Simulation summary

Within r2SCAN+rVV10, K3Bi2PuS6 in C2/m is found to have an absolute value of the spin moment μS at the Pu site (SOC included) of 4.57 μB.
Within r²SCAN, Ga4Cu3MnY2 in P-4m2 is found to have a formation enthalpy of -0.47 eV/atom.
Ir2In2Ga in Immm was studied in r²SCAN, where its lightness (L*) equals 70, its CIE 1976 a* coordinate equals 6, its CIELAB b* (+ yellow, − blue) equals 7 and its CIE 1976 a,b chroma equals 9.
Within r²SCAN, HfGdF7 in P21 is found to have a cell volume per atom of 15.8 A^3/atom.
RuYLa2Sr in P4/mmm was studied in r²SCAN, where its Sr-4d N(EF) per eV per Sr atom equals 0.60, its La-5d N(EF) per eV per La atom equals 1.00, its La-4f N(EF) per eV per La atom equals 0.099, its Y-4d N(EF) per eV per Y atom equals 0.64 and its Ru-4d N(EF) per eV per Ru atom equals 0.24.
Pt2PdCr in P4/mmm was studied in r²SCAN, where its Bader volume averaged over Cr sites equals 9.8 Å^3, its Bader volume averaged over Pd sites equals 14.7 Å^3 and its Bader volume averaged over Pt sites equals 17.4 Å^3.
Within r2SCAN+U shifted to the HSE06 gap, VZnCsP6O18 in P1 is found to have a long-wavelength refractive index of 1.56, an optical dielectric constant of 2.42, a real refractive index (589 nm) of 1.57, a long-wavelength Δn of 0.032, a double refraction for 589 nm light of 0.035 and a V-number of 66.
Within r2SCAN+rVV10, Bi6PbMg8 in R-3 is found to have an avg. Bader charge (Mg) of 1.52 e, an avg. Bader charge (Pb) of 0.49 e and an avg. Bader charge (Bi) of -2.10 e.
Within r²SCAN, Nb3SrO7N in Cm is found to have a calculated bandgap energy of 1.98 eV.
Within r²SCAN, MnRbOSe in Pmmn is found to have a closest Mn–O contact distance of 2.08 Å, a closest Mn–Se contact distance of 2.66 Å, a closest Rb–O contact distance of 2.85 Å and a closest Rb–Se contact distance of 3.26 Å.
Within r2SCAN+rVV10, La3N2 in P-3m1 is found to have a bare Drude plasma energy of 3.06 eV, a minimum unscreened plasma energy over polarizations of 2.53 eV, a lowest plasmon frequency of 11.67 eV, a total solar absorptance of an opaque surface of 56 %, a visible light transmittance of a 10 nm film of 63 % and a spectral extent of optical hyperbolicity of 0.00 eV.
Within r2SCAN+rVV10, CdLiPSe4 in I-4 is found to have an effective hole mass parallel to the ab plane of 0.89 m0 and an effective mass of holes in the c direction of 0.99 m0.
As measured, HfS2 (P-3m1) has a band gap of 1.96 eV (n-type). HfS2 in Fd-3m was studied in r2SCAN with spin–orbit coupling, where its r2SCAN+SOC band gap equals 0.90 eV.
AlGa2AuCa in Imm2 was studied in r²SCAN, where its cell volume per atom equals 19.6 A^3/atom.
Nb2AuTe4 in C2/m was studied in r2SCAN+rVV10, where its imaginary part of the interband dielectric function at 0.5 eV equals 32, its imaginary part of the interband dielectric function at 0.75 eV equals 18, its imaginary part of the interband dielectric function at 1 eV equals 16, its imaginary part of the interband dielectric function at 1.25 eV equals 16, its imaginary part of the interband dielectric function at 1.5 eV equals 14 and its imaginary part of the interband dielectric function at 2 eV equals 15.
Within r²SCAN, Rh5Ta4Mg in P4/mmm is found to have a 5d-projected electron count per Ta site in the occupied bands of 3.8, a barycentre of the filled part of the Ta 5d band referenced to the Fermi energy of -2.82 eV, a 4d-projected electron count per Rh site in the occupied bands of 8.3 and a barycentre of the filled part of the Rh 4d band referenced to the Fermi energy of -3.12 eV.
Within r²SCAN, CaSr2Ge2 in P4/mbm is found to have a 4s-projected electron count per Ge site in the occupied bands of 1.7, a barycentre of the filled part of the Ge 4s band referenced to the Fermi energy of -7.68 eV, a 4p-projected electron count per Ge site in the occupied bands of 3.8 and a barycentre of the filled part of the Ge 4p band referenced to the Fermi energy of -1.44 eV.
MnCrF5 in C2/c was studied in r2SCAN+U, where its average spin moment per Mn atom including induced moments equals 5 μB and its average spin moment per Cr atom including induced moments equals 3 μB.
Within r²SCAN, Cu5RhZr6 in Cmmm is found to have a density of states at the Fermi level of 0.76 per eV per atom.
CaSn(PO4)2 in C2/c was studied in r²SCAN, where its electron effective mass along b equals 0.53 m0, its effective mass of electrons at an angle of 8° to the crystallographic c axis equals 0.81 m0 and its electron eff. mass (8° off the (100) normal) equals 0.89 m0.
ZnMn2N in Cmcm was studied in r²SCAN, where its cell volume per atom equals 11.8 A^3/atom.
CdIBr2 in P-1 was studied in r2SCAN with spin–orbit coupling, where its hole-band spin splitting equals 0.00 meV, its linear-in-k valence-band spin-splitting parameter equals 0.00 eV Å, its spin splitting of the conduction band equals 0.00 meV and its SOC-induced spin-splitting parameter α (conduction band) equals 0.00 eV Å.
Y3AsS2 in Immm was studied in r²SCAN, where its Y-4d N(EF) per eV per Y atom equals 0.63, its As-4s N(EF) per eV per As atom equals 0.004, its As-4p N(EF) per eV per As atom equals 0.095 and its S-3p N(EF) per eV per S atom equals 0.069.
CuN2F2 in C2/m was studied in r2SCAN+rVV10 shifted to the HSE06 gap, where its long-wavelength refractive index equals 1.48, its optical dielectric constant equals 2.18, its real refractive index (589 nm) equals 1.49, its long-wavelength Δn equals 0.073, its double refraction for 589 nm light equals 0.073 and its V-number equals 66.